DFT results

Calculations on a neutral Co-on-Mn antisite (next to 4 Co, 4 Ni and 4 Pt) in Mn3Co2Pt2Ni5 in Pm (24-atom cell) with DFT (r2SCAN) yield a D(E) averaged from about 0.4 eV below to about 0.4 eV above E_F of 0.636 states/eV per atom, a spin polarization near the Fermi level of -48.29 %, a total magnetic moment per cell of 37.35 Bohr magnetons and a maximum spin magnetic moment on a single atom of 3.787 Bohr magnetons.
With HISS, we obtain for neutral interstitial H (Hᵢ) in Hf₃Rh₂Al₃ in P6̄2m, #189 (24-atom cell) a D(E) averaged from about 0.4 eV below to about 0.4 eV above E_F of 0.303 states/eV per atom.
With hybrid DFT (HSE06), we obtain for AuSnSb in P2₁3, #198 a D(E) averaged from about 0.4 eV below to about 0.4 eV above E_F of 0.283 states/eV per atom.
With vdW-DF2, we obtain for BaSr₂Zn in C2/m, #12 a D(E) averaged from about 0.4 eV below to about 0.4 eV above E_F of 1.063 states/eV per atom.
With DFT (PBEsol), we obtain for Nb2V2B3 in C2/m a D(E) averaged from about 0.4 eV below to about 0.4 eV above E_F of 0.468 states/eV per atom, a Hill-averaged shear modulus G_H of 121.3 GPa, a VRH-averaged elastic modulus E of 301.7 GPa, a Hill-averaged Poisson ratio of 0.243, a longitudinal wave velocity of the polycrystalline aggregate of 7.526 km s⁻¹ and an isotropic aggregate V_S of 4.384 km s⁻¹.
With DFT (r2SCAN), we obtain for Au₄AgIn in C2/m, #12 a D(E) averaged from about 0.4 eV below to about 0.4 eV above E_F of 0.283 states/eV per atom.
With DFT-LDA, we obtain for an Ag-on-Pt substitution (Ag_Pt) (4-fold site) in Sr₂IrPt₃Al₄ in C222, #21 (1 in 9) a D(E) averaged from about 0.4 eV below to about 0.4 eV above E_F of 0.507 states/eV per atom.
With TASK, we obtain for a neutral H interstitial in CaCu6O8 in Fm-3m (30-atom cell) a D(E) averaged from about 0.4 eV below to about 0.4 eV above E_F of 0.428 states/eV per atom.